Simulation summary

LuNiGa4 intermetallic in Cmcm / r2SCAN / states at the Fermi level 0.27 per eV per atom
TiVW intermetallic in P4/nmm / r2SCAN / states at the Fermi level 1.13 per eV per atom
LaPdP in P-6m2 / r2SCAN / states at the Fermi level 0.27 per eV per atom
Fe2Ni3Al intermetallic in Cmmm / r2SCAN / states at the Fermi level 0.51 per eV per atom
Ti4MnCo3 intermetallic in P4/mmm / r2SCAN / states at the Fermi level 0.46 per eV per atom
CaAl3 intermetallic in R-3m / r2SCAN / states at the Fermi level 0.41 per eV per atom
Y2MgPt4Ge3 (yttrium magnesium platinum germanide) in P-4m2 / r2SCAN / states at the Fermi level 0.63 per eV per atom
MgRhIr2 in Imma / r2SCAN / states at the Fermi level 0.77 per eV per atom
Ag2Au6Ga in Immm / r2SCAN / states at the Fermi level 0.24 per eV per atom
Cu6Zn2Sn intermetallic in C2/m / r2SCAN / states at the Fermi level 0.25 per eV per atom
La4Te7 (lanthanum telluride) in P-42m / r2SCAN+rVV10 / states at the Fermi level 0.14 per eV per atom
Ca2Zn2Ga intermetallic in C2/c / r2SCAN / states at the Fermi level 0.34 per eV per atom
W2Mn21C6 (tungsten manganese carbide) in Fm-3m / r2SCAN / states at the Fermi level 0.41 per eV per atom
Ni3Se4 (nickel selenide) in P-1 / r2SCAN / states at the Fermi level 0.37 per eV per atom
CoAl2 intermetallic in Fd-3m / r2SCAN / states at the Fermi level 0.50 per eV per atom
Nb2CoSe4S2 in C2/m / r2SCAN+rVV10 / states at the Fermi level 0.11 per eV per atom